First-principles data

1. Ge2Bi2Te5 (R3m), -1% biaxial strain in the (0001) plane: rev-vdW-DF2 a-axis length 4.245 Å, unit-cell parameter c 54.42 Å, density 7.047 g/cc, mean nearest-neighbour distance 2.979 Å, shortest bond length from Te to its first coordination sphere 2.834 Å, longest Te–neighbour distance in the first coordination sphere 3.283 Å [measured: unstrained Ge2Bi2Te5 (trigonal, P-3m1): density = 7.244 g/cm³ (calculated from lattice parameters)]